First-principles data

At the HSEsol level, VFeGa in I4mm shows a calculated electronic band gap of 0.0 eV. At the LDA (VWN) level, Ti2VNi3 in R-3m (+2% uniaxial strain along [1-100]) shows a calculated electronic band gap of 0.0 eV.